First-principles data

SiO2 layer on the (001) surface of silicon, O atom (bonded to 2 Si at 1.63 Å with an angle of 128°; 3.2 Å from the defect's centre; 2.1 Å into the amorphous SiO2 from the interface) at an O dangling bond (backed by one Si) with Cl in place of the O (charge 0; 4.0 Å into the amorphous SiO2 from the interface) in a stack; HSE06 (remark: one small model of the interface); intrinsic-atomic-orbital (IAO) charge of O (ground state) -0.91 e
Al2O3/SiO2 gate stack on Si(001), O atom (bonded to 2 Si at 1.62 to 1.64 Å with an angle of 117°; 2.5 Å into the amorphous SiO2 from the Si/SiO2 interface at the channel's lower face) in a stack; HSE06 (remark: one small model of the interface); intrinsic-atomic-orbital (IAO) charge of O (ground state) -0.90 e
all-amorphous Al2O3-on-InGaZn4O7 stack, O atom (bonded to 1 H at 0.97 Å and 3 Al at 1.98 to 2.10 Å; bonded to the added H; 1.7 Å into the amorphous Al2O3 from the interface) at an O vacancy with added 2 H (charge +4; 0.1 Å into the amorphous InGaZn4O7 from the interface) in a stack; HSE06 (remark: one small model of the interface; includes a wider rearrangement of the stack; the passivant doesn't stay bonded at the defect); intrinsic-atomic-orbital (IAO) charge of O (ground state) -0.72 e
Al2O3 on As-terminated GaAs(001), O atom (bonded to 3 Al at 1.79 to 1.92 Å; 3.9 Å into the amorphous Al2O3 from the interface) in a stack; HSE06 (remark: one small model of the interface); intrinsic-atomic-orbital (IAO) charge of O (ground state) -0.90 e
SiO2/Si0.75Ge0.25(001) strained to Si, O atom (bonded to 2 Si at 1.63 to 1.64 Å with an angle of 134°; 4.0 Å from the defect's centre; 2.5 Å into the amorphous SiO2 from the interface) at an O vacancy (charge 0; 5.6 Å into the amorphous SiO2 from the interface) in a stack; HSE06 (remark: one small model of the interface; the alloy is an ordered stand-in); intrinsic-atomic-orbital (IAO) charge of O (ground state) -0.92 e
amorphous Al2O3 on amorphous SiO2, O atom (bonded to 3 Al at 1.79 to 1.90 Å; 3.4 Å from the defect's centre; 3.8 Å into the amorphous Al2O3 from the interface) at an O vacancy (charge +2; 4.4 Å into the amorphous Al2O3 from the interface) in a stack; HSE06 (remark: one small model of the interface; includes a wider rearrangement of the stack); intrinsic-atomic-orbital (IAO) charge of O (ground state) -0.90 e
HfO2/SiO2 on Si(001), O atom (bonded to 3 Hf at 1.97 to 2.27 Å; 3.6 Å into the amorphous HfO2 from the SiO2/HfO2 interface nearest the channel's lower face) in a stack; HSE06 (remark: one small model of the interface); intrinsic-atomic-orbital (IAO) charge of O (ground state) -0.74 e
amorphous SiO2 on rutile SnO2(101), O atom (bonded to 1 Si at 1.69 Å and 2 Sn at 2.05 to 2.08 Å; 0.7 Å into the rutile SnO2 from the interface) in a stack; HSE06 (remark: one small model of the interface); intrinsic-atomic-orbital (IAO) charge of O (ground state) -0.89 e
all-amorphous HfO2-on-Al2O3 stack, O atom (bonded to 2 Hf at 1.91 to 1.98 Å with an angle of 155°; 3.1 Å into the amorphous HfO2 from the interface) in a stack; HSE06 (remark: one small model of the interface); intrinsic-atomic-orbital (IAO) charge of O (ground state) -0.71 e
Hf0.5Zr0.5O2/SiO2 gate stack on Si(001), O atom (bonded to 1 Si at 1.60 Å and 2 Hf at 2.21 to 2.35 Å; 0.2 Å into the amorphous Hf0.5Zr0.5O2 from the SiO2/Hf0.5Zr0.5O2 interface nearest the channel's upper face) in a stack; HSE06 (remark: one small model of the interface); intrinsic-atomic-orbital (IAO) charge of O (ground state) -0.88 e
SiO2/Si0.5Ge0.5(001) strained to Si, O atom (bonded to 2 Si at 1.57 to 1.75 Å with an angle of 136°; 2.3 Å from the defect's centre; 3.1 Å into the amorphous SiO2 from the interface) at interstitial H (charge -1; 4.5 Å into the amorphous SiO2 from the interface) in a stack; HSE06 (remark: one small model of the interface; the alloy is an ordered stand-in); intrinsic-atomic-orbital (IAO) charge of O (ground state) -0.94 e
amorphous SiO2 on amorphous InGaZnO4, O atom (bonded to 1 Si at 1.67 Å, 1 Ga at 1.87 Å and 1 In at 2.45 Å; at the interface) in a stack; HSE06 (remark: one small model of the interface); intrinsic-atomic-orbital (IAO) charge of O (ground state) -0.88 e
o-HfO2(100)/a-SiO2 heterostructure, O atom (bonded to 2 Si at 1.58 to 1.82 Å with an angle of 89°; 2.4 Å from the defect's centre; 2.3 Å into the amorphous SiO2 from the interface) at interstitial O (charge -2; 4.1 Å into the amorphous SiO2 from the interface) in a stack; HSE06 (remark: one small model of the interface; atoms move off their sites); intrinsic-atomic-orbital (IAO) charge of O (ground state) -0.96 e
Si4O5N2 layer on the (001) surface of silicon, O atom (bonded to 2 Si at 1.59 to 1.63 Å with an angle of 154°; 2.6 Å from the defect's centre; 0.4 Å into the amorphous Si4O5N2 from the interface) at interstitial H (charge +1; 1.0 Å into the Si from the interface) in a stack; HSE06 (remark: one small model of the interface); intrinsic-atomic-orbital (IAO) charge of O (ground state) -0.88 e
Al2O3 film on the In0.5Ga0.5As(110) substrate, O atom (bonded to 3 Al at 1.75 to 1.80 Å; 5.2 Å into the amorphous Al2O3 from the interface) in a stack; HSE06 (remark: one small model of the interface; the alloy is an ordered stand-in); intrinsic-atomic-orbital (IAO) charge of O (ground state) -0.92 e
all-amorphous HfO2-on-In3GaZn2O8 stack, O atom (bonded to 1 Ga at 1.86 Å, 1 Zn at 1.99 Å and 2 In at 2.20 to 2.25 Å; 1.7 Å into the amorphous In3GaZn2O8 from the interface) in a stack; HSE06 (remark: one small model of the interface); intrinsic-atomic-orbital (IAO) charge of O (ground state) -0.92 e
o-Hf0.5Zr0.5O2(100)/a-Al2O3 heterostructure, O atom (bonded to 2 Zr at 2.04 to 2.18 Å and 1 Hf at 2.12 Å; 5.8 Å into the orthorhombic Hf0.5Zr0.5O2 from the interface) in a stack; HSE06 (remark: one small model of the interface; the alloy is an ordered stand-in); intrinsic-atomic-orbital (IAO) charge of O (ground state) -0.80 e
model of the nitrided SiO2–4H-SiC(11-20) interface, O atom (bonded to 2 Si at 1.62 to 1.63 Å with an angle of 125°; 6.1 Å into the amorphous SiO2 from the interface) in a stack; HSE06 (remark: one small model of the interface); intrinsic-atomic-orbital (IAO) charge of O (ground state) -0.93 e
Al2O3 on indium-terminated (001) InAs, O atom (bonded to 3 Al at 1.81 to 1.92 Å; 5.3 Å into the amorphous Al2O3 from the interface) in a stack; HSE06 (remark: one small model of the interface); intrinsic-atomic-orbital (IAO) charge of O (ground state) -0.88 e
Al2SiO5 film on the GaN(0001) substrate, O atom (bonded to 1 Si at 1.67 Å and 2 Al at 1.79 to 2.00 Å; 3.0 Å into the amorphous Al2SiO5 from the interface at the N face (000-1) of GaN) in a stack; HSE06 (remark: one small model of the interface); intrinsic-atomic-orbital (IAO) charge of O (ground state) -0.88 e
Al2O3 on indium-terminated (001) InP, O atom (bonded to 1 Al at 1.76 Å and 1 In at 2.14 Å with an angle of 103°; 0.2 Å into the amorphous Al2O3 from the interface) in a stack; HSE06 (remark: one small model of the interface); intrinsic-atomic-orbital (IAO) charge of O (ground state) -0.88 e